crystal	symmetry	case	functional	result	lab value
In2Ga2As2SbP	Pm	-	PET-MAD-S 1.6 (machine-learned potential)	isotropic shear modulus μ (Hill approximation) 31.29 GPa; Young's modulus (Voigt–Reuss–Hill average) 79.27 GPa; max. Γ phonon freq. (computed cell) 325.5 1/cm; formation energy referenced to the Pmn21 phases of InGaAsSb and InGaAsP 14.27 meV atom⁻¹; Poisson's ratio (Voigt–Reuss–Hill average) 0.267; empirical Vickers hardness estimate 4.725 GPa	-
Al4P3As	Cm	(010) facet, 5.9 Å film	GGA-PBEsol	electron affinity χ 5.23 eV	-
Si7Ge	P-43m	-	LDA	compression modulus 94 GPa	-
Na4Li2CdCl8	I4/mmm	-	SevenNet-0+D3(BJ) (machine-learned potential)	max. Γ phonon freq. (computed cell) 240.8 1/cm	-
Co3NiH4	Pm-3m	-	LDA (VWN)	density of states within about 0.4 eV of the Fermi energy 0.834 states/eV per atom; spin polarization P close to the Fermi level -58.19 %; maximum site-projected spin moment 0.999 μB	-
GeSi6	Cm	substitutional As on the Ge site (AsGe) (site 2 of 2), 1 in 6	PET-MAD-S 1.6 (machine-learned potential)	energy of substitution 0.19 eV	-
1T-hafnium diselenide	-	two-dimensional structure, 3 layers	r²SCAN+rVV10	calculated band gap 0.69 eV	HfSe2 (P-3m1): band gap 1.13 eV (n-type)
Ti3CN2	I4/mmm	(001) facet, 19.1 Å film	r²SCAN	calculated band gap 0.00 eV	-
Ni2AuSn	Fm-3m	-	GGA-PBEsol	a-axis length 6.102 Å; D_calc 12.66 g/cc; mean nearest-neighbour distance 2.642 Å; minimum interatomic distance 2.642 Å	-
SnGeSi2O8	Cmm2	-	GGA-PBEsol	a-axis length 6.139 Å; unit-cell parameter b 6.275 Å; lattice parameter c 5.773 Å	-
Pb3SeTe2	I4/mmm	(110) facet, 6.3 Å film	PBE+rVV10L	calculated minimum direct energy gap 1.007 eV	-
ruthenium	-	(001)-oriented film, about 10 Å thick, with Co for the outermost Ru	GGA-PBEsol	density of states within about 0.2 eV of the Fermi energy 1.705 states/eV per atom; spin polarization P close to the Fermi level -20.64 %; maximum site-projected spin moment 1.442 μB	-